formula & space group & system & functional & result \\
\hline
MnSc2O4 & Fd-3m & - & HSE & largest local moment 4.14 μB; spontaneous magnetization 0.00 T; energy advantage of parallel spin alignment over the best alternative arrangement -6 meV per magnetic atom \\
intermetallic Ti$_3$Ni$_2$ & Pmmm & (0 1 2)-oriented surface, NM calculation & r²SCAN & surface energy σ 1.99 J/m² \\
rubidium zinc antimonide (Rb$_2$Zn$_5$Sb$_4$) & Cmcm & - & r²SCAN & elastic shear modulus 22 GPa; E 56 GPa \\
indium tin telluride (In$_2$SnTe) & I-42d & (2 1 1)-oriented surface & r²SCAN & surface energy σ 0.41 J/m² \\